Calculated properties

We ran r2SCAN meta-GGA on a randomly substituted solid solution of (Y0.104Lu0.896)2O3 (Ia-3) and found that its average nearest-neighbor distance d(Y–O) is 2.27 Å and its average nearest-neighbor distance d(Lu–O) is 2.23 Å. When a randomly substituted solid solution of LaY0.75In0.25O3 (Pnma) is calculated with r2SCAN meta-GGA, the average nearest-neighbor distance d(Y–O) is 2.26 Å and the average nearest-neighbor distance d(In–O) is 2.20 Å.